* C$_6$H$_{22}$Cl$_4$N$_2$Sn (space group P$\bar{1}$): r2SCAN+D3(BJ) E$_{form}$ -0.41 eV atom⁻¹
* Bi$_3$TeS$_2$ (space group P$\bar{3}$m1): PET-MAD-S 1.6 (machine-learned potential) (remark: doubtful: it includes the strain energy of another functional's geometry) E$_{form}$ -0.31 eV atom⁻¹